* InGa4As5 (space group R3m, No. 160): LAK calculated Eg (direct) 1.062 eV [observed: Ga0.8In0.2As (alloy, F-43m): band gap 1.13 eV (film, 300 K, direct, epitaxial single crystal on (100) GaAs, n = 1e17 to 1e18 cm-3, electroreflectance)]
* TaNbO5 (space group I4mm): GGA-PBE calculated Eg (direct) 1.316 eV